Formula; Case; Method; Remark; ion-clamped dielectric constant in the a direction; b-axis optical permittivity; c-axis electronic dielectric constant
perovskite (CaTiO3)_8 containing 1 Ca-site Sr and 1 Ti-site Zr; one quasirandom arrangement, vanishing stress tensor, sp. gr. P1, pseudocubic directions labeled so that a ≤ b ≤ c; PBEsol on r2SCAN+rVV10 geometries; this method missed its lab check; 5.95; 5.90; 5.87
B-doped anatase TiO2 (3 B substituting for Ti and 1 interstitial B per 12 formula units); relaxed to zero stress, lowest-energy configuration sampled, SG P1, axes as in ideal anatase, a ≤ b; LDA; the same calculation in PBEsol on the r2SCAN+rVV10 structure missed its lab check; 5.43; 5.26; 4.97
layered perovskite Sr4Ti3O10 (Ruddlesden-Popper type) with Pb occupying 4 of the Sr sites in every 2 formula units; lowest-energy arrangement found, stress-free, in P1, axes from the undistorted RP structure with a ≤ b; PBEsol on r2SCAN+rVV10 geometries; "this method missed its lab check; its symmetry isn't settled"; 6.85; 6.29; 6.68
8-formula-unit perovskite BaZrO3 cell containing 1 La and 1 Na in place of Ba atoms; lowest-energy config. found, stress = 0, SG P-4m2, pseudocubic a ≤ b ≤ c; LDA; the same calculation in PBEsol on the r2SCAN+rVV10 structure missed its lab check; 4.91; 4.91; 4.92
rutile TiO2 supercell (16 formula units) with 2 Al and 1 Mo substituting for Ti atoms; putative ground state (lowest found), stress-free, Fmm2, axes of the ideal rutile cell, a ≤ b; LDA; the same calculation in PBEsol on the r2SCAN+rVV10 structure missed its lab check; 6.88; 6.88; 8.17
rock-salt MgO with 2 Ga for Mg and 2 Li for Mg in 16 formula units; lowest arrangement found, stress-free, space group P4/mmm, pseudocubic axes a ≤ b ≤ c; LDA; the same calculation in PBEsol on the r2SCAN+rVV10 structure missed its lab check; 3.31; 3.28; 3.28